compound & method & remark & exchange rate per path for step descent at 25 °C [s⁻¹] \\
\hline
isolated Sb adatom at the A-type step (square microfacet) of Zn(0001) & transition-state theory on r²SCAN+rVV10 & this method missed its lab check on barriers & 7.2e+10 \\